Computed values

* tBuNH2 adsorbed on Si(100)-(2×1), with one H on each dimer atom, undissociated, 0.85 molecules/nm²: r2SCAN+rVV10 deformation energy of the substrate 0.01 eV, molecular deformation energy on adsorption 0.00 eV, interaction energy of the deformed adsorbate and surface -0.33 eV, E_ads,nl (nonlocal dispersion part of the adsorption energy) -0.20 eV
* freestanding polar orthorhombic (Pmn2_1) HfO2 (011) slab with 4 cation layers, hkl for a 3.4 × 5.1 × 3.8 Å cell, adsorbate-free, P+ and P− faces assigned as cut: r2SCAN+rVV10 (remark: not checked against measurements) E(parent bulk) − E(monoclinic P21/c bulk) 109.9 meV per cation
* InGaZnO4 in a low-density amorphous state at 5.53 g/cm³, Ga atom (bonded to 4 O; 3.21 Å from the defect) at an O vacancy (charge 0; the missing O was bonded to 2 In and 1 Ga; nearest metals In at 1.5 Å, In at 2.0 Å, Ga at 2.9 Å, Ga at 3.2 Å and In at 3.2 Å): DFT (r2SCAN) (remark: not checked against measurements; a learned potential made the glass; with the core hole its sign may differ) ΔEB(Ga 1s, initial state) with respect to the pristine-film Ga average -0.15 eV, ΔEB(Ga 1s, initial state) with respect to the same site in the defect-free cell -0.10 eV
* hexagonal lanthanum sesquioxide, vacancy–gallium defect pair (V_La–Ga_La), in the lowest-lying minimum on its diffusion path: DFT (r2SCAN) (remark: a rival form or path lies close; not checked against measurements) algebraically smallest eigenvalue of Pij, the elastic dipole tensor, in the -3 charge state with EF at the valence-band edge (positive if the crystal expands) -5.3 eV, intermediate principal value of the elastic dipole tensor (positive = expansive) for charge state -3, Fermi level at the VBM -0.4 eV, largest elastic dipole eigenvalue at charge -3, Fermi energy at the valence-band maximum (positive if the lattice expands) 0.3 eV
* a-Al2O3 (7.2 OH/nm²), C atom (bonded to 3 H and C) of intact adsorbed MeCHO, adsorbate coverage of 0.90 per nm²: PBEsol ΔSCF on r2SCAN+rVV10 geometries (remark: not checked against measurements; one small patch, and a learned potential made the glass; the surface is metastable, as it has a lower form; at best metastable, as a reacted form is lower; less sure, as electrons probably drifted into a level that the hole pulls down) core-level C 1s binding-energy shift (relative to C bonded to 3 H and C in gaseous MeCHO) -0.06 eV
* Σ43 (761)[-111] symmetric tilt grain boundary in bcc Mo: PBEsol + Landauer transport (remark: the same calculation in r2SCAN missed its lab check) AR 0.596 fΩ m², R̄ 42.0 %, area-normalised Landauer conductance, G/A 0.7034 ×10¹⁵ S/m²
* indium zinc oxide (amorphous, 1 In per 2 Zn), In atom (bonded to 6 O at 2.10 to 2.26 Å), no defects, quench #1: r2SCAN with semicore states (remark: such values missed their lab check, which had only other elements; a learned potential made the glass) ¹¹⁵In quadrupolar coupling constant C_Q -179 MHz
* decomposition of chemisorbed or physisorbed AlHF2 to surface-bound AlF2 and H on Al/Ni-terminated NiAl(110): r2SCAN+rVV10//rev-vdW-DF2 (remark: this method puts whole depositions too far uphill) reaction energy with each species adsorbed separately -0.13 eV
* bare Ru(0001), O atom (in C9H10O3Ru; bonded to C and Ru) of reacted tricarbonyl(2,3-dimethylbutadiene)ruthenium (split into C8H10O2Ru (on Ru) and CO (on Ru)), coverage 0.99 per nm²: PBEsol ΔSCF on r2SCAN+rVV10 geometries (remark: its lab check passed, but had no case like this; other products may be lower) O 1s binding energy (referenced to the Fermi level, calibrated to one measured line) 530.73 eV
* α-cristobalite SiO2(101) with 4.9 single silanols per nm², O atom (in C4H12NOSi; bonded to H and Si; accepting an H bond from O, donating an H bond to O) of the adsorbed product of the step O-SiH2(NEt2)* + N2O → O-SiH(NEt2)(OH)* + N2 (earlier: SiH2(NEt2)2 binds at O-H and loses NEt2 as HNEt2), coverage 0.61 per nm²: HSE06 ΔSCF on r2SCAN+rVV10 geometries (remark: its lab check passed, but had no case like this; the product may have lower forms) O 1s binding energy (referenced to the vacuum level of the adsorbate-free surface, calibrated to one measured line) 538.20 eV, ΔBE(O 1s) vs. the substrate peak 0.25 eV
* gallium monoarsenide, cadmium replacing gallium: DD-RSH-CAM (remark: spin-orbit coupling matters here, and is left out; may be too deep; this method missed its lab check) charge-state transition level (0/-1) referenced to the VBM 0.29 eV, charge-state transition level (0/-1) under the CBM 1.28 eV; vs measured: GaAs (F-43m): defect level above the valence band 34.4 meV, or 0.0344 eV (for Cd, acceptor); GaAs (zincblende, F-43m): defect level above the valence band 0.0347 eV (for Cd, acceptor)
* gaseous Mg(NCO)2⁺, doublet, cation of: bis(isocyanato)magnesium: ωB97X-D3(BJ) length of the shortest bond between central Mg and ligand N 1.815 angstrom, largest Mg–N separation between centre and ligand 2.048 angstrom, bond angle ∠(N–Mg–N) 180 °